First-principles data

compound	symmetry	system	functional	remark	hole mass (harmonic mean over directions) [m_e]
trigonal KNa2Nb3S9	P3m1, trigonal	-	PBE	-	0.688
cubic CsRbAgInCl6	F-43m, cubic	-	revPBE	doubtful	0.798
hexagonal InGaS2	P6_3mc, hexagonal	-	PBE+D3(BJ)	-	0.308
TiPt2S2Se4	-	atomically thin sheet	PBEsol	-	0.336